First-principles data

Within HISS, Si on Hf's site next to interstitial H in monoclinic HfO2 [P21/c] (net spin 0 μB at charge +1 and 1 μB at charge 0) (remark: one charge is never the lowest (negative U); one vibration describes it poorly; from an extrapolated curve; such values missed their lab check) is found to have a Huang Rhys factor (charge 0, from the geometry of charge +1) of 81.